* AsNbRu [#189]: DFT-HSE06 sizes of the largest moments within atomic spheres (Nb) 0.22 μB, sizes of the largest moments within atomic spheres (Ru) 0.17 μB
* LiNa₂PaS₄ [#10]: DFT-r2SCAN electron density of states mass 12 m_e, effective density of conduction states at 300 K 9.8e+20 per cm³, distance to the next conduction band 0.08 eV, hole mass 1.8 m_e, hole density of states mass 5.4 m_e, effective density of valence states at 300 K 3.1e+20 per cm³